Computed values

Task: estimate the r2SCAN+rVV10//rev-vdW-DF2 result for Mo(CO)6* + O* → Mo(CO)5* + CO2* on Mo(110) (9.1 O/nm² precoverage) (supercell area of 1.75 nm²) (remark: the same calculation in rev-vdW-DF2 missed its lab check on clean surfaces' barriers; the barrier may be too high, as the path starts above the reactants' lowest state; the saddle has no imaginary mode on a rigid slab; the clean surface's cell may differ in width).
Answer: coverage-induced shift of the transition-state energy from its clean-surface value, both relative to the gas phase 2.61 eV